Simulation summary

BaRhIrCu in R3m by r²SCAN => Rh local moment 0.51 μB, Ir local moment 0.49 μB
NaNbO3 in Pmn21 by r²SCAN => effective hole mass parallel to a 2.4 mₑ, effective hole mass along the crystallographic c axis 4.6 mₑ, hole effective mass along the b axis 4.7 mₑ